{"compound": "La2HFCl4", "space_group": "C2/m", "method": "PBEsol+D3(BJ)", "remark": "doubtful: it includes the strain energy of another functional's geometry", "ΔH_mix relative to LaHCl2 (P63/mmc) and LaFCl2 (P63/mmc) [meV per atom]": 3.893}